When MgYCuAsP (space group Cm) is calculated with HSE, the hole effective mass (harmonic mean over directions) is 0.240 m_0 and the mixing enthalpy with respect to P3m1 MgYCuP₂ and P3m1 MgYCuAs₂ is 4.308 meV atom⁻¹.

We ran PET-OMat-S (machine-learned potential) on KAgO₂ (space group C2/c) and found that its cell volume per atom is 21 Å³ per atom.

We ran r²SCAN+D3(BJ) on ilmenite-type sodium niobate (space group R3̄) (remark: without LO-TO splitting) and found that its highest phonon wavenumber at q = 0 (without LO–TO splitting) is 799 1/cm.

We ran mBEEF on HfTi₄NbN₆ (space group P4/mmm) and found that its D(E) averaged from about 0.4 eV below to about 0.4 eV above EF is 0.422 states/eV per atom.

When Sr₂Ca₂Bi₂S (space group I4/mmm) (uniaxial strain ∥ [001]: -4.5%, transverse dimensions constant) is calculated with GW (G0W0@HSE06), the calculated lowest direct bandgap is 1.327 eV.

When Ba₂MgZnGe₂ (space group P4̄m2) is calculated with HSE, the cell volume per atom is 28 Å³ per atom.

We ran GGA-PBEsol on Zr₃TiBi₂As₂ (space group P3m1) and found that its lowest optical-branch frequency at the BZ center (negative for an imaginary mode) is 71.38 1/cm.

We ran r²SCAN on ordered In₃Se₀.₅S₁.₅ (space group Pm) and found that its volumetric mass density is 5.649 g cm⁻³, its nearest-neighbor distance averaged over all atoms is 2.763 Å, its lattice parameter along the a axis is 6.832 Å, its b-axis lattice constant is 3.957 Å, its c is 9.664 Å and its interaxial angle β in the conventional cell is 103.5 °.